Computed values

Within LDA, Br<sub>2</sub>ClTl<sub>3</sub> (P-3m1, #164) (remark: without LO-TO splitting) is found to have a highest phonon wavenumber at q = 0 (without LO–TO splitting) of 146 cm⁻¹.
Fe<sub>3</sub>Mo (Cmcm, #63) was studied in MACE-MPA-0 (machine-learned potential) (remark: without LO-TO splitting), where its highest phonon wavenumber at q = 0 (without LO–TO splitting) equals 236 cm⁻¹.
Al<sub>3</sub>Y<sub>2</sub> (Cmcm, #63) was studied in PET-OMat-S (machine-learned potential) (remark: without LO-TO splitting), where its highest phonon wavenumber at q = 0 (without LO–TO splitting) equals 363 cm⁻¹.
Within PET-OMAD-S+D3(BJ) (machine-learned potential), C<sub>32</sub>H<sub>30</sub>O<sub>8</sub>S<sub>2</sub> (P-1, #2) (at 1.5 GPa) (remark: without LO-TO splitting) is found to have a highest phonon wavenumber at q = 0 (without LO–TO splitting) of 3121 cm⁻¹.
Within rVV10, CdISb (P2<sub>1</sub>/m, #11) (remark: without LO-TO splitting) is found to have a highest phonon wavenumber at q = 0 (without LO–TO splitting) of 174 cm⁻¹.
Within PET-OMat-S (machine-learned potential), AlNi<sub>6</sub>Se<sub>2</sub> (I4mm, #107) (remark: without LO-TO splitting) is found to have a highest phonon wavenumber at q = 0 (without LO–TO splitting) of 322 cm⁻¹.
AgGe<sub>2</sub>Zr (P4/nmm, #129) was studied in HSE03 (remark: without LO-TO splitting), where its highest phonon wavenumber at q = 0 (without LO–TO splitting) equals 223 cm⁻¹.
Within MACE-MPA-0 (machine-learned potential), CaO<sub>6</sub>Pb<sub>2</sub>Ti (P4mm, #99) (remark: without LO-TO splitting) is found to have a highest phonon wavenumber at q = 0 (without LO–TO splitting) of 824 cm⁻¹.
Within SevenNet-0 (machine-learned potential), Cs2HfF6 (Fm-3m) (remark: without LO-TO splitting) is found to have a highest phonon wavenumber at q = 0 (without LO–TO splitting) of 570 cm⁻¹.
Within HSE06, LaRhAl4Si2 (P4/mmm) (remark: without LO-TO splitting) is found to have a highest phonon wavenumber at q = 0 (without LO–TO splitting) of 462 cm⁻¹.
Within MACE-MPA-0 (machine-learned potential), InPS<sub>2</sub> (R-3m, #166) (remark: without LO-TO splitting) is found to have a highest phonon wavenumber at q = 0 (without LO–TO splitting) of 279 cm⁻¹.
Within r2SCAN+D3(BJ), C<sub>4</sub>H<sub>3</sub>BrN<sub>2</sub> (P2<sub>1</sub>/c, #14) (at 6 GPa) (remark: without LO-TO splitting) is found to have a highest phonon wavenumber at q = 0 (without LO–TO splitting) of 3242 cm⁻¹.